Calculated properties

amorphous In-Ga oxide (In:Ga = 2:1), O atom (bonded to 3 In and 1 Ga; 3.31 Å from the defect) at an O vacancy (charge +2; the missing O was bonded to 4 In; nearest metals In at 2.2 Å, In at 2.3 Å, In at 2.3 Å, In at 2.5 Å and In at 3.6 Å); LAK on r2SCAN geometries (remark: such values missed their lab check; a learned potential made the glass; the sign means little, as η is near 1); C_Q(¹⁷O) -2.02 MHz
a-InGaZnO (In:Ga:Zn = 2:1:2), O atom (bonded to 1 In and 2 Ga; to 2 In and 2 Ga without the defect; 2.84 Å from the defect) at an O vacancy (charge +2; the missing O was bonded to 2 In and 1 Zn; nearest metals In at 2.3 Å, Zn at 2.6 Å, Zn at 2.8 Å, In at 2.9 Å and Zn at 3.2 Å); LAK on r2SCAN geometries (remark: such values missed their lab check; a learned potential made the glass); C_Q(¹⁷O) 2.84 MHz
a-InGaZnO (In:Ga:Zn = 1:3:6), O atom (bonded to 1 In, 1 Ga and 2 Zn; 3.94 Å from the defect) at interstitial H (charge -1; as H on metal; nearest metals Zn at 1.7 Å, Zn at 1.7 Å, Zn at 3.1 Å, Zn at 3.1 Å and Zn at 3.3 Å); r2SCAN (remark: such values missed their lab check; a learned potential made the glass; usually not the lowest form at this charge); C_Q(¹⁷O) 2.29 MHz; asymmetry parameter η of the electric field gradient tensor 0.87
a-InGaZnO (In:Ga:Zn = 3:1:2), O atom (bonded to 4 In; 2.95 Å from the defect) at an O vacancy (charge +2; the missing O was bonded to 2 In, 1 Ga and 1 Zn; nearest metals In at 2.0 Å, Ga at 2.1 Å, In at 2.6 Å, Zn at 2.8 Å and Zn at 3.2 Å); LAK on r2SCAN geometries (remark: such values missed their lab check; a learned potential made the glass; includes a lasting rearrangement of the glass); C_Q(¹⁷O) 2.81 MHz